crystal  symmetry  theory  result
orthorhombic NaTlPtO4  Imma  r2SCAN  mean electron mass 0.64 electron masses
ScGeNbO6  P42nm  r2SCAN  volume 11.0 Å³ per atom
monoclinic Ba2MnZrS6  P21/c  r2SCAN  net moment 0.00 μB per atom
hexagonal Pt2ZrAl  P63/mmc  r2SCAN  elastic constant (C11) 296 GPa; elastic constant (C12) 159 GPa; elastic constant (C13) 125 GPa; elastic constant (C33) 321 GPa; elastic constant (C44) 62.8 GPa
Fr2AgCl7  I4/mmm  r2SCAN+rVV10 shifted to the HSE06 gap  refractive index at 589 nm (across c) 3.44; refractive index at 589 nm (along c) 2.48
CrMn6GaN2  P4/mmm  r2SCAN  energy of formation -0.39 eV per atom
orthorhombic Sr2PtAl  Amm2  r2SCAN  mean Bader basin volume (Sr) 22.9 Å³; mean Bader basin volume (Pt) 46.2 Å³; mean Bader basin volume (Al) 27.9 Å³
monoclinic Mo2Rh6Pt  C2/m  r2SCAN  resistivity times mean free path along worst axis 12.7 ×10⁻¹⁶ Ω m²
tetragonal Ca3YAg4  P4/mmm  r2SCAN  electrons per atom (filled shells, Y 4d) 2.3; band centre from the Fermi level (filled shells, Y 4d) -1.89 eV; electrons per atom (filled shells, Ag 4d) 9.9; band centre from the Fermi level (filled shells, Ag 4d) -5.10 eV
monoclinic C2H7O8PSr  P21/c  r2SCAN+rVV10  nearest neighbours (H–O) 0.98 Å; nearest neighbours (H–C) 1.10 Å; nearest neighbours (C–O) 1.25 Å; nearest neighbours (P–O) 1.50 Å; nearest neighbours (Sr–O) 2.55 Å
monoclinic Tl2AgNpBr8  P2/m  r2SCAN+U  resistivity times mean free path along worst axis 128 ×10⁻¹⁶ Ω m²; spin polarisation of current -8 %
cubic Ba2SmReO6  Fm-3m  r2SCAN  electrons per atom (filled shells, Ba 5p) 5.9; band centre from the Fermi level (filled shells, Ba 5p) -13.47 eV; electrons per atom (filled shells, Sm 5d) 1.4; band centre from the Fermi level (filled shells, Sm 5d) -4.71 eV; electrons per atom (filled shells, Re 5d) 4.3; band centre from the Fermi level (filled shells, Re 5d) -5.04 eV